Simulation summary

compound & space group & theory & result \\
\hline
orthorhombic KAu3Sn3 & Pmmn & r2SCAN, from the optical spectrum & intraband plasma frequency 4.26 eV \\
rhombohedral Sr14Sn3As12 & R3 & r2SCAN+rVV10 & volume per atom 29.3 A^3/atom \\